Simulation summary

1. zinc-blende silicon carbide, point defect Ba_Si: r²SCAN with HSE06 band edges (2+/+) level relative to the valence band maximum 0.98 eV, (2+/+) level's depth below the conduction band minimum 1.24 eV, (+/0) level relative to the valence band maximum 1.46 eV, (+/0) level's depth below the conduction band minimum 0.76 eV, (0/-) level relative to the valence band maximum 1.90 eV, (0/-) level's depth below the conduction band minimum 0.32 eV